Computed values

crystal & symmetry & functional & ε′(633 nm) & dielectric loss factor ε″ at 633 nm wavelength \\
\hline
tetragonal ZrNbTc$_2$ intermetallic & P4/mmm, no. 123 & r2SCAN & 17 & 29 \\
tetragonal holmium nickel boride Ho$_4$NiB$_{14}$ & P4/mnc, no. 128 & r2SCAN & 0.23 & 13 \\
monoclinic AuGeTe & P2$_1$/c, no. 14 & r2SCAN+rVV10 & 7.0 & 18 \\
Y3MgAl8 & P3m1 & r2SCAN & -0.71 & 29 \\
hexagonal UCoGa intermetallic & P-62m, no. 189 & r2SCAN & 1.1 & 30 \\
tetragonal calcium platinum zinc germanide Ca$_2$Pt$_4$Zn$_3$Ge & P-4m2, no. 115 & r2SCAN & -9.2 & 15 \\
monoclinic BaPt$_2$Zn$_3$ intermetallic & C2/m, no. 12 & r2SCAN & -8.1 & 14 \\
monoclinic zirconium beryllium arsenide Zr$_2$BeAs & P2$_1$/m, no. 11 & r2SCAN & 4.5 & 16 \\
orthorhombic Ti$_2$NbMo intermetallic & Cmcm, no. 63 & r2SCAN & -6.5 & 20 \\
tetragonal V$_3$Co$_4$Zn intermetallic & P4/mmm, no. 123 & r2SCAN & 9.6 & 38 \\
orthorhombic La$_5$PdAg$_2$ intermetallic & Pbam, no. 55 & r2SCAN & -9.2 & 18 \\
tetragonal strontium nickel palladium germanide Sr$_2$NiPd$_3$Ge$_4$ & P-4m2, no. 115 & r2SCAN & -9.0 & 11 \\